the second intermediate in the aqueous cleavage of the Hf-O bond of HfF3-OSi(OH)3 (a cluster model of a silicate of Hf) by HCl, 3 further explicit waters, etchant at 1 mol/L, its parts already together, a path on which the metal first binds the new group; at this point: with the bond whole and a new group other than water on the metal | B3LYP-D4/C-PCM | Hf-O bond distance (bond to the leaving group) 2.280 Å | d(Hf–Cl) of the new bond 2.527 Å | ∠(new ligand–central atom–leaving group) 86 degrees
the second transition state in the aqueous cleavage of the Hf-O bond of Hf(OH)3-OHf(OH)3 (a cluster model of HfO2) by HF2⁻, 6 further explicit waters, etchant at 1 mol/L, a path on which the metal first binds the new group; at this point: Hf-F forms | B3LYP-D4/C-PCM | Hf-O bond distance (bond to the leaving group) 2.126 Å | abs(ν_imag) 113 cm⁻¹ | Hf···F distance for the bond being formed 2.867 Å | attack angle relative to the bond to the leaving group 77 degrees
gas-phase proton-transfer reaction Hf(OH)2Cl2 + H2O → Hf(OH)3Cl + HCl | ωB97X-D3(BJ) | r(Hf–O) for the bond formed in the first product 1.92 Å | Mayer's bond order for the new hafnium-oxygen bond in the first-listed product 1.04 | Hirshfeld charge q(Hf) in the first product 0.83 e | r(H–Cl) for the bond formed in the second product 1.28 Å | second-product Mayer bond order for the newly created H–Cl bond 0.99
first transition state in the aqueous cleavage of the Hf-O bond of Hf(OSiH3)2(OH)-OSiH3 (a cluster model of a silicate of Hf) by HF, 3 further explicit waters, etchant at 1 mol/L, a path on which the metal first binds the new group; at this point: Hf-F forms | B3LYP-D4/C-PCM | Hf-O bond distance (bond to the leaving group) 2.007 Å | abs(ν_imag) 121 cm⁻¹ | Hf···F distance for the bond being formed 2.750 Å | attack angle relative to the bond to the leaving group 136 degrees
exchange reaction HfH2(CH3O)2(g) + SiH4(g) → HfH3(CH3O)(g) + SiH3OCH3(g) | ωB97X-D3(BJ) | first reactant's reacting Hf–O bond length 1.91 Å | Hf–O Mayer bond order in the first reactant (reacting bond) 1.07 | Hirshfeld atomic charge on hafnium in reactant 1 0.74 e | bond distance d(Si–H) (reactant 2, reacting bond) 1.48 Å | BO_Mayer(Si–H) of the reacting bond in reactant 2 0.96 | Hirshfeld charge on Si in the second reactant 0.29 e